Computed values

The 12 non-hydroxyl O atoms (those within 4 Å of the defect) at interstitial H (charge +1; as a hydroxyl; nearest metals In at 2.5 Å, In at 2.7 Å, Ga at 2.7 Å, In at 2.7 Å and In at 2.9 Å) in a-InGaO (In:Ga = 2:1) was studied in DFT (r2SCAN) (remark: not checked against measurements; a learned potential made the glass; without the cell's charged background, about 0.2 eV higher per unit of positive charge), where its mean initial-state chemical shift in O 1s binding energy with respect to the same sites in the defect-free host equals 0.15 eV.
Within LAK on r2SCAN geometries, an O atom (bonded to 3 Ga; 3.17 Å from the defect) at an O vacancy holding two H (charge +2; as one H on metal and a hydroxyl; the missing O was bonded to 3 Ga; nearest metals Ga at 1.8 Å, Ga at 1.8 Å, Ga at 2.3 Å, Ga at 2.9 Å and Ga at 3.3 Å) in Ga₂O₃ in the amorphous phase (remark: such values missed their lab check; a learned potential made the glass) is found to have a ¹⁷O quadrupole coupling constant (C_Q) of 5.34 MHz.
Within r2SCAN with HSE06 band edges, substitutional Nb on the Zr site in ferroelectric orthorhombic ZrO₂ (in the growth that favours it most, with chemical potentials relative to the elements of -0.82 eV for Nb and -3.63 eV for Zr) (remark: an unsure finite-size correction; not checked against measurements) is found to have a formation energy E_f of the defect with charge -5 for a Fermi level at the top of the valence band of 25.56 eV.
A Zn atom (bonded to 4 O; 3.66 Å from the defect) at an O vacancy holding two H (charge +2; as one H on metal and a hydroxyl; the missing O was bonded to 1 Ga and 2 Zn; nearest metals Ga at 1.7 Å, Zn at 2.1 Å, Zn at 2.1 Å, Zn at 2.9 Å and Zn at 3.8 Å) in a-GaZnO (Ga:Zn = 1:1) was studied in LAK on r2SCAN geometries (remark: such values missed their lab check; a learned potential made the glass), where its ⁶⁷Zn quadrupolar coupling constant C_Q equals 23.5 MHz.